DFT results

Task: estimate the LAK on r²SCAN geometries result for an O atom (bonded to 1 In, 1 Ga and 1 Zn at 1.81 to 2.14 Å) in amorphous InGaZnO4 with a low mass density of 5.24 g cm⁻³ (quenched structure 7, no defects) (remark: such values missed their lab check; a learned potential made the glass).
Answer: ¹⁷O quadrupole coupling constant (C_Q) 3.28 MHz

Task: estimate the B2GP-PLYP-D3(BJ)//ωB97X-D3(BJ) result for gaseous RhClBr⁺ (triplet, cation of: bromochlororhodium) (remark: a ground state's spin is unsure; spin-contaminated).
Answer: relative electronic energy of the quintet state (triplet = 0) 0.05 eV